A sheet of Sb2Te3 (R-3m) (3 layers) was studied in PBE+D3(BJ), where its electron affinity equals 4.3 eV. Within HSE06@PBE, the (001) face of gamma-LiAlO2 (6.3 Å thick layer) is found to have an electron affinity of 2.2 eV. The (11-20) face of rhombohedral ordered Mg0.75Zn0.25O (R-3m, no. 166) (6.0 Å thick layer) was studied in DFT-PBE, where its electron affinity equals 3.4 eV. Within HSE06@PBE, a 2D form of Bi3SbSe6 (remark: doubtful) is found to have an electron affinity of 4.8 eV. Within PBEsol+D3, a sheet of InGaSe2 (R3m) (4 layers) (remark: doubtful) is found to have an electron affinity of 4.2 eV. The (001) surface of Ge2Si (C2/c) (12.9 Å film, hydrogen-capped) was studied in HSE06@PBE, where its electron affinity equals 3.3 eV. A thin film exposing the (101) face of GeO2 (thickness ~7 Å, S replacing the outermost O atoms) was studied in LAK, where its electron affinity equals 4.9 eV. Within DFT-r2SCAN, the (10-11) surface of ilmenite CdTiO3 (R-3) (17.4 Å film) is found to have an electron affinity of 3.2 eV. The (100) face of tetragonal In3P2Sb (I-4m2, no. 119) (10.8 Å thick layer) was studied in DFT-PBE, where its electron affinity equals 3.9 eV. Within revPBE, a thin film exposing the (100) face of GeTe (with a thickness of about 12 Å) is found to have an electron affinity of 3.8 eV. Within HSE06@PBE, a sheet of AgBP2S6 (C2) (3 layers) is found to have an electron affinity of 4.2 eV. The (100) face of tetragonal ordered Zr0.5Ti0.5O2 (I-4m2, no. 119) (5.8 Å thick layer) was studied in r2SCAN+D3(BJ), where its electron affinity equals 3.9 eV.